Computed values

Calculations on (Sr, Nb) co-doped monoclinic HfO2 (P21/c) with 6.25% Sr and 12.5% Nb on the cation sites (zero external stress, random alloy modelled by one Hf26Nb4Sr2O64 SQS) with r²SCAN (remark: not checked against measurements) yield an energy relative to the polar Pca21 phase of -69.5 meV per formula unit. With BEEF-vdW on rescaled rev-vdW-DF2 geometries, we obtain for one silicon atom replacing a host atom 3.4 Å beneath the (100) face of ferromagnetic nickel (remark: the same calculation in rev-vdW-DF2 missed its lab check on pure metals) a substitution energy (Si taken from solid Si, Ni returned to ferromagnetic solid Ni) of -1.49 eV and a segregation energy (from the like site 5.2 Å deep, negative if this site is favored) of 0.03 eV. With RPBE at r2SCAN's lattice, we obtain for C on N's site next to Li on Al's site in wurtzite AlN (space group P63mc) (charge -2, C3v symmetry) a mean distance from C to 3 Al neighbours (for the defect's C) of 1.891 Å and a mean distance from Li to 3 N neighbours (for the defect's Li) of 1.977 Å. With r2SCAN with semicore states, we obtain for a Ga atom (bonded to 4 O at 1.84 to 1.87 Å) in amorphous oxide of In and Ga in the atomic ratio 1:1 (no defects, quench #7) (remark: such values missed their lab check; a learned potential made the glass; the sign means little, as η is near 1) a quadrupole coupling C_Q of ⁷¹Ga of 8.7 MHz. Calculations on 1L PbGeSSe (SnS-type, top Ge/Se, bottom Pb/S) (zero-polarization structure, full cell relaxation) with LDA (remark: not checked against measurements) yield an energy relative to the polar form of 18.82 meV per 4-atom cell. Calculations on zinc blende Al0.75Sc0.25N with As on 4.17% of the anion sites (stress-free, one quasi-random Al36Sc12N46As2 cell) with LDA (remark: not checked against measurements) yield a lattice constant a of 4.506 Å. With harmonic transition-state theory on optB88-vdW//rev-vdW-DF2, we obtain for the reaction Sc(CH3C(O)CHC(CH2)O)(acac)2* → Sc(acac)2* + CH3C(O)CHC(CH2)O* on Sc/Si-terminated ScSi(010) (axes c < a < b) (acac: acetylacetonate) (remark: the same calculation in rev-vdW-DF2 missed its lab check on barriers; the saddle has no imaginary mode on a rigid slab) a log10 of the forward rate constant in s⁻¹ (200 °C) of 4.1, a log10 of the forward rate constant in s⁻¹ (300 °C) of 5.6, a log10 of the forward rate constant in s⁻¹ (400 °C) of 6.7 and a log10 of the backward rate constant in s⁻¹ (300 °C, per site at unit coverages) of -1.9. Calculations on Zn on Cu's site next to a vacancy of O in Cu2O (space group Pn-3m) (charge -1, atom: Cu with 1 O at 1.94 Å, 2 Cu at 2.34 to 2.38 Å and 1 Zn at 2.58 Å, 1.5 Å from the defect) with r2SCAN ΔSCF (remark: such values missed their lab check, which had only other elements) yield an initial-state part of the Cu 2p shift (relative to the perfect crystal) of -0.41 eV. With r²SCAN, we obtain for an O_i-O_N pair in β-Si3N4 (space group No. 176) (N site type: 3 × Si at mean 1.73 Å, spin polarization 1 μB at q = 0 and 0 μB at q = -1) a mass-weighted displacement ΔQ between the charge states (0/-1) of 3.00 amu^½ Å and a largest displacement of an atom between the charge states (0/-1) of 0.36 Å. Calculations on a Co atom (in C11H10Co2O5; bonded to 4 C, and to 3 Al of the surface) of the adsorbed product of the step CCTBA → CO* + C11H10Co2O5* (CCTBA dissociates at its Co-C bond) on adsorbate-free Al(111) (adsorption density 0.91 nm⁻²) with RPBE ΔSCF on r2SCAN+rVV10 geometries (remark: its lab check passed, but had no case like this; its calibration, in a metal, may not carry over; the product may have lower forms; less sure for a transition metal in a compound) yield a core-level Co 2p3/2 binding energy (from the Fermi level, calibrated to one measured line) of 779.73 eV. Calculations on gaseous Mg2(C9H20NSi)4 in the saturated vapor over solid Mg2(C9H20NSi)4 (C9H20NSi has SMILES C[Si](C)(C)[N-]C1CCCCC1) (crystalline molecular solid, P-1 symmetry, primitive-cell Z = 1) with rev-vdW-DF2 (remark: this method missed its lab check on differences between like compounds; melting and decomposition are ignored; this method overstates metal-organics' vapor pressures, on average over tenfold; a very soft mode may overstate the entropy and pressure; this functional's sublimation energies depend on the pseudopotentials) yield a mole fraction (at the temperature where the vapor pressure is 1 Torr) of 0.0046. With LDA, we obtain for a (111) superlattice of perovskite CaTiO3 and CaZrO3 (2 and 2 cation planes in turn, stress-free, space group Pc, pseudocubic axes a ≤ b ≤ c) (remark: the same calculation in PBEsol on the r2SCAN+rVV10 structure missed its lab check) an optical permittivity along a of 5.37, an optical permittivity along b of 5.42 and an optical permittivity along c of 5.42. Calculations on C_i near the SiO2/4H-SiC interface on the polar c-plane faces (2.1 Å into the amorphous SiO2 from interface 1, the Si face, (0001), of 4H-SiC against SiO2, bonded to 1 O at charge +2, bonded to 1 H + 1 O + 1 Si at charge -1) with TASK (remark: one site in one model; its rebonding leaves an atom further out short of a bond; the defect moves or rebonds away from this site; its depth differs with its charge; the same calculation in HSE06 missed its lab check) yield a transition level above valence band of 4H-SiC (+2/0) of 0.65 eV. With rev-vdW-DF2, we obtain for the band of the antisymmetric deformation of CH3 bonded to Si (mixed with the antisymmetric deformation of CH3 bonded to N; umbrella of CH3 bonded to N; 7 modes per cell) at the reacting site after the step SiMe3(NMe2) → SiMe3* + NMe2* on Mo(110) with a (2×1) half-layer of O in threefold hollows (simulation cell of 1.1 nm²) (remark: not checked against measurements; the product may have lower forms) an infrared intensity (per cell, field normal to the surface) of 2.8 km/mol. Calculations on vacancy-mediated migration of scandium in Re (space group No. 194) (Re-site substitutional–vacancy pair, vacancy also on the Re site) with r²SCAN yield a Bader charge of Sc (at the transition state) of 1.48 e, a magnetic moment of Sc (at the transition state) of 0 μB, a relaxation volume (at the transition state) of 1.7 Å³ and a shortest Sc-Re distance (at the transition state) of 2.71 Å. Calculations on the band of the antisymmetric deformation of CH3 bonded to Si (6 modes per cell) at the reacting site after the step S-H* + SiMe3(NMe2) → S-SiMe3* + HNMe2 on Ge(100)-(2×1), with one SH and one H on each dimer, and every SH on the same side of the row (1.3 nm² cell) with GGA-PBEsol (remark: not checked against measurements; the product may have lower forms) yield an infrared intensity (per cell, field normal to the surface) of 5.4 km/mol. With r²SCAN, we obtain for SiC (space group No. 186) (6H, tensile loading ∥ [2-1-10], uniaxial stress state) a lowest phonon frequency (over a small supercell's wavevectors without the translations, negative if imaginary, at 22.5% tensile strain) of 2.12 THz. Calculations on an O atom (neighbours In at 2.12 Å (which has 5 O), In at 2.21 Å (5 O), In at 2.21 Å (6 O), In at 2.23 Å (6 O); 2.67 Å from the defect) at an O vacancy (charge 0; the missing O was bonded to 4 In; nearest metals In at 1.8 Å, In at 2.0 Å, In at 2.4 Å, In at 2.6 Å and In at 3.3 Å) in amorphous oxide of In and Ga in the atomic ratio 3:1 with HSE06 ΔSCF on r2SCAN geometries (remark: not checked against measurements; a learned potential made the glass; it may ionize in a larger cell) yield a core-level O 1s binding-energy shift (relative to its element's mean in the defect-free film) of -0.04 eV. Calculations on an adatom of fluorine on the (110)-oriented rhodium surface (1.6 F atoms per nm², energetically preferred site) with rev-vdW-DF2 yield a largest displacement of a host atom of 0.06 Å and a strain energy of the host lattice of 0.04 eV. Calculations on Ga vacancy near the interface of coherently strained Al0.25Ga0.75N on GaN(0001) (1.0 Å inside Al0.25Ga0.75N, measured from interface 2 with the N-polar (000-1) face of GaN, bonded to 4 N) with HSE (remark: one site in one model; the defect moves or rebonds away from this site; a broken-symmetry spin state; this method missed its lab check) yield an effective correlation energy U (charge +1) of 0.06 eV. Calculations on WF6 on fluorinated α-Al2O3(0001), terminal F density 5.1 nm⁻², bridging F density 5.1 nm⁻² (intact molecule, surface coverage 0.73 nm^-2) with r2SCAN+rVV10 yield a net Bader charge on the adsorbate of -0.09 e and a vacuum level shift on adsorption of -0.69 eV. With GGA-PBEsol, we obtain for one adsorbed Ta atom on an W(100) substrate (remark: the same calculation in r2SCAN+rVV10 missed its lab check on barriers) a hopping diffusion barrier in the easiest direction of 1.782 eV, a hopping diffusion barrier in the second easiest direction of 1.799 eV and a barrier for exchange with a surface atom of 1.974 eV. Calculations on Sn_3 on Ru(0001) with every fcc hollow filled by H (lowest-energy isomer identified, without surface reaction) with r2SCAN+rVV10 (remark: this method missed its lab check; includes the adatoms' reaction with the surface's H) yield a binding energy per atom against isolated adatoms (positive if bound) of 0.04 eV and an energy to detach one atom as an isolated adatom of 0.02 eV. With r²SCAN, we obtain for Zr on Si's site next to interstitial Cu in α-quartz SiO2 (space group P3221) (in its lowest form at each charge) (remark: not checked against measurements) a lowest principal value of the elastic dipole (positive if it expands the crystal) (charge +1, Fermi level at the valence band top) of 1.5 eV, a middle principal value of the elastic dipole (positive if it expands the crystal) (charge +1, Fermi level at the valence band top) of 5.5 eV and a highest principal value of the elastic dipole (positive if it expands the crystal) (charge +1, Fermi level at the valence band top) of 12.2 eV. Calculations on one impact of a neutral 50 eV Ar atom on clean Si0.5Ge0.5(100)-p(2×2) surface with buckled dimers (θ = 75°, impact parameters 1.37 Å to Ge at 1.4 Å below the top and 1.78 Å to Si at 0.9 Å below the top, T = 0 K, depth z positive into the slab from the highest host atom, z < 0 above it) with r2SCAN molecular dynamics (remark: one trajectory, not a mean) yield a kinetic energy of the projectile (at 0.8 fs) of 50.01 eV, a kinetic energy of the projectile (at 5 fs) of 49.99 eV, a kinetic energy of the projectile (at 9.2 fs) of 49.94 eV, a kinetic energy of the projectile (at 13.4 fs) of 49.92 eV, a kinetic energy of the projectile (at 17.6 fs) of 49.95 eV and a kinetic energy of the projectile (at 21.8 fs) of 50.01 eV. Calculations on oxygen interstitial (O_i) in amorphous In-Zn oxide with In:Zn = 5:1 (site whose q = 0 optimized structure is a peroxide, cation distances 2.26 and 2.33 Å (both In) for one O, 2.06 Å (Zn), 2.29 Å (In) and 2.36 Å (In) for the other) with HSE06 (relaxed in HSE06) (remark: a learned potential made the glass; not checked against measurements, and a related check on crystals missed; one site in one model; includes a lasting rearrangement of the glass; a lower form of another sort isn't counted) yield an effective correlation energy U of -0.87 eV. Calculations on (Zn, Sn) co-doped layered hexagonal GaN with 12.5% Zn and 12.5% Sn on the cation sites, layers held flat (zero external stress, random alloy modelled by one Ga36Zn6Sn6N48 SQS) with r²SCAN (remark: not checked against measurements) yield an energy relative to the wurtzite phase of 405.3 meV per formula unit. With ωB97M-V//ωB97X-D3(BJ), we obtain for the gas-phase addition RuOF4 + HBr → Ru(OH)BrF4 (remark: not checked against measurements; spin-contaminated; part of the path wasn't followed, so the barrier may be higher; a far lower saddle may exist) an activation enthalpy at 298 K (from separated reactants, triplet path) of 120.3 kJ/mol. Calculations on solid V(C16H22Si2) (C16H22Si2 has SMILES C[Si](C)(c1ccccc1)[Si](C)(C)c1ccccc1) (orthorhombic molecular crystal, Pnma (No. 62), Z = 4) with rev-vdW-DF2 (remark: this method missed its lab check on differences between like compounds; this functional's sublimation energies depend on the pseudopotentials) yield a static sublimation energy (no vibrations) of 126.6 kJ/mol, a sublimation enthalpy at 298 K (estimated as the static energy minus 2RT) of 121.6 kJ/mol, an energy to separate the crystal into unrelaxed molecules of 129.2 kJ/mol and an energy change of a free molecule on relaxing from its shape in the crystal of -2.6 kJ/mol. Calculations on substitutional W on the Co site at the coincidence-site interface of Si-terminated CoSi2(111) and Ta-terminated WC-structured TaN(0001) (one solute per 0.86 nm² of interface, lattice-matched at 7:12 surface cells with a 10.9° twist, mismatch strain of -2.2% and -2.2% taken up by TaN) with r²SCAN (remark: this method missed its lab check; an idealized interface, with no sites tried inside the TaN; the conductor would break within itself first) yield a Rice-Wang change in the work of separation per solute atom (negative if embrittling) (solute on the TaN fracture surface) of 2.42 eV and a change in the work of separation per area (solute on the TaN fracture surface) of 0.45 J/m². Calculations on one He atom in a-GeO2 with r2SCAN+rVV10 (remark: not checked against measurements; a learned potential made the glass) yield a barrier to permeation (highest point of the easiest path through the glass, relative to the free gas, median over 5 cells) of 0.17 eV, a barrier to permeation with zero-point energy (highest point of the easiest path through the glass, relative to the free gas, median over 5 cells) of 0.21 eV, a barrier to diffusion (highest point of the easiest path through the glass, relative to the lowest site, median over 5 cells) of 0.21 eV and a barrier to diffusion with zero-point energy (highest point of the easiest path through the glass, relative to the lowest site, median over 5 cells) of 0.23 eV. Calculations on the gas-phase protolysis Ti(CH3O)Br3 + CH3OH → Ti(CH3O)2Br2 + HBr with transition-state theory with Eckart tunneling on r2SCAN-D4//ωB97X-D3(BJ) (remark: the same calculation in ωB97M-V missed its lab check on rates) yield a log10 of the rate constant in cm³ molecule⁻¹ s⁻¹ (100 °C, high-pressure limit) of -15.2, a log10 of the rate constant in cm³ molecule⁻¹ s⁻¹ (200 °C, high-pressure limit) of -15.0, a log10 of the rate constant in cm³ molecule⁻¹ s⁻¹ (300 °C, high-pressure limit) of -14.9 and a log10 of the rate constant in cm³ molecule⁻¹ s⁻¹ (400 °C, high-pressure limit) of -14.7.